A vacant selenium site (VSe) in ordered Mg0.5Zn0.5Se0.5S0.5 [P3m1] was studied in HSE06 (remark: further charges may be stable), where its transition level above valence band (+2/+1) equals 1.51 eV, its transition level below conduction band (+2/+1) equals 1.35 eV, its transition level above valence band (+1/0) equals 1.62 eV and its transition level below conduction band (+1/0) equals 1.24 eV. Within r2SCAN with HSE06 band edges, a vacant neodymium site (VNd) in NdBi2O4I [P4/mmm] (at the allowed chemical potentials that minimize its formation energy) is found to have a formation energy with Fermi level at valence band top (charge +2) of 6.07 eV, a formation energy with Fermi level at valence band top (charge +1) of 6.21 eV, a formation energy with Fermi level at valence band top (charge -2) of 7.37 eV and a formation energy with Fermi level at valence band top (charge -3) of 7.95 eV. A hydrogen–nitrogen defect pair (H(i)–N(S)) in 2H-WS2 [P6_3/mmc] was studied in HSE06 (remark: shallow levels aren't counted), where its only stable charge equals 0 e. A palladium self-interstitial (Pd(i)) in Ca2PdO4 [Pbam] was studied in r2SCAN with HSE06 band edges, where its zero phonon line (hole capture at charge 0) equals 1.47 eV, its relaxation energy (hole capture at charge 0) equals 0.31 eV, its mean phonon energy (hole capture at charge 0) equals 51 meV, its lower bound on the Huang Rhys factor (hole capture at charge 0) equals 6.0, its classical barrier to nonradiative capture (hole capture at charge 0) equals 1.09 eV and its emission peak if radiative (hole capture at charge 0) equals 1.16 eV. Antisite hafnium on the barium sublattice (HfBa) in BaHf(BO3)2 [R-3c] (at the allowed chemical potentials that minimize its formation energy) was studied in r2SCAN with HSE06 band edges, where its formation energy with Fermi level in mid gap equals 2.67 eV. a (111)-oriented CsCl-type YIn surface (terminated by a half-occupied layer of In, with Y beneath) was studied in r2SCAN, where its outer atoms move out from slab middle (In) equals -0.23 Å. A lithium-for-strontium substitution (LiSr) in BaSrMgSi2O7 [P2_1] was studied in r2SCAN with HSE06 band edges (remark: further charges may be stable), where its zero phonon line (electron capture at charge 0) equals 4.51 eV, its relaxation energy (electron capture at charge 0) equals 1.32 eV, its mean phonon energy (electron capture at charge 0) equals 69 meV, its lower bound on the Huang Rhys factor (electron capture at charge 0) equals 19.0, its classical barrier to nonradiative capture (electron capture at charge 0) equals 1.93 eV and its emission peak if radiative (electron capture at charge 0) equals 3.19 eV. A fluorine-for-selenium substitution (FSe) in Ga2GeSe [I-42d] was studied in r2SCAN with HSE06 band edges (remark: further charges may be stable), where its transition level above valence band (+1/-1) equals 0.56 eV and its transition level below conduction band (+1/-1) equals 0.64 eV. a (011)-oriented AgGaSeS surface [I2_12_12_1] (S-terminated, with Ga beneath, from the bulk band edges) was studied in r2SCAN, where its ionization energy equals 6.00 eV. a (0001)-oriented Zr2VMo3 surface [R-3m] (terminated by a half-occupied layer of V, with Zr beneath) was studied in r2SCAN, where its work function equals 2.94 eV. Within r2SCAN+rVV10, a (010)-oriented Sr2ScGeSe5 surface [Cmc2_1] (terminated by a half-occupied layer of Se, with Se beneath) is found to have a surface energy of 0.51 J/m². A sulfur-for-phosphorus substitution (SP) in HgPbP14 [Pnma] (8d site (0.14, 0.05, 0.14)) was studied in HSE06, where its transition level above valence band (+1/-1) equals 1.62 eV and its transition level below conduction band (+1/-1) equals 0.42 eV. An iron-for-zirconium substitution (FeZr) in tetragonal ZrO2 was studied in HSE06, where its transition level above valence band (+4/+3) equals 0.34 eV, its transition level below conduction band (+4/+3) equals 5.38 eV, its transition level above valence band (+3/-1) equals 0.94 eV, its transition level below conduction band (+3/-1) equals 4.79 eV, its transition level above valence band (-1/-2) equals 3.41 eV and its transition level below conduction band (-1/-2) equals 2.31 eV. The (01-12) surface of rhombohedral FeF3 [R-3c] (ending in half a plane of F over F and Fe) was studied in r2SCAN+U, where its moment within spheres of topmost atoms (Fe) equals 3.92 μB. a (001)-oriented Ba2Ga2SiO7 surface [P2_1] (BaO-terminated, with GaO beneath, from the bulk band edges) was studied in r2SCAN, where its electron affinity equals 1.59 eV. Within r2SCAN with HSE06 band edges, a nickel-for-vanadium substitution (Ni(V)) in Ag2VO2(AsO4) [P-1] (at the allowed chemical potentials that minimize its formation energy) is found to have a formation energy with Fermi level in mid gap of 3.12 eV.